| Crystal | Case | Method | Remark | Result |
|---|---|---|---|---|
| pyridine adsorbed on dried amorphous SiO2, with strained, exposed Si and 1.4 free OH per nm² | coverage 0.69 per nm², intact | HSE06-D3//r2SCAN+rVV10 | the same calculation in r2SCAN+rVV10 missed its lab check; one small patch, and a learned potential made the glass; the surface is metastable, as it has a lower form | adsorption energy, negative when adsorption is favourable -1.85 eV |
| SiH₂Cl₂ adsorbed on the amorphous Al₂O₃ surface carrying 7.2 OH per square nanometre | adsorbed without dissociation, 0.90/nm² | RPA@PBEsol//r2SCAN+rVV10 | not checked against measurements; one small patch, and a learned potential made the glass; the surface is metastable, as it has a lower form; a bond of the surface opens | adsorption energy, negative when adsorption is favourable -0.77 eV |
| AlEt3 adsorbed on Si(111), with one H on each top Si atom | adsorbed without dissociation, 0.87/nm² | rev-vdW-DF2//r2SCAN+rVV10 | not checked against measurements; counts from the monomer, though the vapour can be largely dimers | adsorption energy, negative when adsorption is favourable -0.59 eV |
| F adatom on Mo(110) precovered with 14.3 Si atoms per nm² | simulation cell of 1.12 nm² in the surface plane | optB88-vdW//rev-vdW-DF2 | the same calculation in rev-vdW-DF2 missed its lab check on clean surfaces | surface binding energy of the adsorbate, Eb (negative if bound) -5.11 eV; shift in adsorption energy vs. the clean surface (positive if weaker) 0.06 eV |